Simulation summary

| compound | space group | case | functional | result |
|---|---|---|---|---|
| Fe3Co3Ga2C | No. 99 | -1% (001) biaxial strain | PET-OMat-S (machine-learned potential) | energy relative to the unstrained structure 1.663 meV atom⁻¹; average in-plane stress (σxx + σyy)/2 (tensile > 0) -2.314 GPa |
| MgV2O4 | No. 141 | +1% (001) biaxial strain | vdW-DF-cx | calculated band gap 0.00 eV |
| rhombohedral Sb | No. 166 | [0001] axis strained uniaxially by +1.5% | DFT (PBE) | energy relative to the unstrained structure 0.605 meV atom⁻¹; uniaxial stress (tension positive) 0.413 GPa |
| In2Ga2P2SbAs | No. 6 | Pm-type order, 46% pairs of dissimilar atoms | PET-MAD-S 1.6 (machine-learned potential) | volume 25.6 Å3/atom |